{"compound": "a-Al2O3 with a surface OH coverage of 7.2 per nm²", "system": "reaction O-H* + MoCl5 → O-MoCl4* + HCl at a full inhibitor layer of pyrrole (bound by pyrrole + OH* → C4H4N* + H2O; 2.7 per nm²), less one molecule per cell,, 1.11 nm² cell", "method": "rev-vdW-DF2//r2SCAN+rVV10", "remark": "not checked against measurements; an unconfirmed saddle; one patch of a glass that a learned potential made; the slab has a lower form", "transition-state energy (relative to the separated reactants) [eV]": -0.58, "activation barrier (from the adsorbed state) [eV]": 0.90, "shift of the transition-state energy by the inhibitor (inhibited less uninhibited surface, each at its best site) [eV]": 0.44}
{"compound": "amorphous HfO2 with 6.7 OH per nm²", "system": "reaction HfCl4 → HfCl3* + Cl* at a full inhibitor layer of butylphosphonic acid (bound by BuPO3H2 + OH* → PC4H10O3* + H2O; 3.3 per nm²), less one molecule per cell,, 1.19 nm² cell", "method": "optB88-vdW//r2SCAN+rVV10", "remark": "not checked against measurements; an unconfirmed saddle; one patch of a glass that a learned potential made", "transition-state energy (relative to the separated reactants) [eV]": -1.65, "activation barrier (from the adsorbed state) [eV]": 0.18, "shift of the transition-state energy by the inhibitor (inhibited less uninhibited surface, each at its best site) [eV]": 0.36}
{"compound": "β-Si3N4(0001) with 6.0 OH/nm² and 6.0 NH/nm²", "system": "reaction O-H* + Ru(tmm)(CO)3 → O-Ru(CO)3(tmm·H)* (Ru(tmm)(CO)3 = tricarbonyl(trimethylenemethane)ruthenium) at a full inhibitor layer of bis(dimethylamino)dimethylsilane (bound by SiMe2(NMe2)2 + H* → SiC4H12N* + C2H7N; 2.0 per nm²), 1.50 nm² cell", "method": "rev-vdW-DF2//r2SCAN+rVV10", "remark": "not checked against measurements; a structure isn't fully relaxed; from a constrained structure, not a true saddle; the slab has a lower form", "transition-state energy (relative to the separated reactants) [eV]": 3.89, "activation barrier (from the adsorbed state) [eV]": 4.24, "shift of the transition-state energy by the inhibitor (inhibited less uninhibited surface, each at its best site) [eV]": 3.03}
{"compound": "methylated amorphous SiO2 as a model for SiOCH, with 2.8 Si–CH3 nm⁻² and 1.4 OH nm⁻²", "system": "reaction O-[C3H9Si]* + HfCl4 → O-HfCl3* + [C3H9Si]Cl at a full inhibitor layer of (dimethylamino)trimethylsilane (bound by SiMe3(NMe2) + H* → SiC3H9* + C2H7N; 0.7 per nm²), 1.45 nm² cell", "method": "ωB97M-V//r2SCAN+rVV10", "remark": "not checked against measurements; one patch of a glass that a learned potential made; the slab may have a lower form", "transition-state energy (relative to the separated reactants) [eV]": 0.76, "activation barrier (from the adsorbed state) [eV]": 1.26, "reaction energy (from the separated reactants to the adsorbed products) [eV]": -0.60, "reaction energy (from the separated reactants to the separated products) [eV]": 0.00}
{"compound": "clean TiN(100) surface", "system": "reaction [C2H2N3]* + Ru(EtCp)2 → EtCp* + [C2H2N3]Ru(EtCp)* (Ru(EtCp)2 = bis(ethylcyclopentadienyl)ruthenium) at a full inhibitor layer of 1,2,4-triazole (bound by triazole → C2H2N3* + ½ H2; 5.6 per nm²), 1.78 nm² cell", "method": "r2SCAN+rVV10", "remark": "not checked against measurements; from a constrained structure, not a true saddle", "transition-state energy (relative to the separated reactants) [eV]": 8.09, "activation barrier (from the adsorbed state) [eV]": 9.09}
{"compound": "clean (0001) facet of Ru", "system": "reaction Ru(dmbd)(CO)3 → Ru(dmbd)(CO)3* (between the inhibitors; Ru(dmbd)(CO)3 = tricarbonyl(2,3-dimethylbutadiene)ruthenium) at a full inhibitor layer of pyridine (bound by pyridine → pyridine*; 2.5 per nm²), 1.57 nm² cell", "method": "optB88-vdW//r2SCAN+rVV10", "remark": "not checked against measurements; the inhibitors move aside, over an unknown barrier; the top may be a constrained point on the way into the layer", "transition-state energy (relative to the separated reactants) [eV]": 0.59, "activation barrier (from the adsorbed state) [eV]": 1.42}
{"compound": "clean (110) facet of W", "system": "reaction WCl5 → WCl4* + Cl* at a full inhibitor layer of acetic acid (bound by AcOH → C2H3O2* + ½ H2; 7.4 per nm²), less one molecule per cell,, 1.48 nm² cell", "method": "optB88-vdW//r2SCAN+rVV10", "remark": "not checked against measurements; the inhibitors move aside, over an unknown barrier", "transition-state energy (relative to the separated reactants) [eV]": 0.62, "reaction energy (from the separated reactants to the adsorbed products) [eV]": -0.43}
{"compound": "clean (111) facet of Cu", "system": "reaction Hf(NO3)4 → HfN4O12* (with its ring open) at a full inhibitor layer of acetic acid (bound by AcOH → C2H3O2* + ½ H2; 6.7 per nm²), 1.48 nm² cell", "method": "rev-vdW-DF2//r2SCAN+rVV10", "remark": "not checked against measurements; an unconfirmed saddle; the inhibitors move aside, over an unknown barrier", "transition-state energy (relative to the separated reactants) [eV]": 0.65, "activation barrier (from the adsorbed state) [eV]": 1.23}
{"compound": "clean (110) facet of Mo", "system": "reaction Mo(CO)6 → Mo(CO)5* + CO* at a full inhibitor layer of methanesulfonic acid (bound by MeSO3H → CH3SO3* + ½ H2; 5.9 per nm²), less one molecule per cell,, 1.54 nm² cell", "method": "optB88-vdW//r2SCAN+rVV10", "remark": "not checked against measurements; an unconfirmed saddle; the reference layer relaxed to a lower form", "transition-state energy (relative to the separated reactants) [eV]": 0.44, "activation barrier (from the adsorbed state) [eV]": 1.05, "shift of the transition-state energy by the inhibitor (inhibited less uninhibited surface, each at its best site) [eV]": 4.76}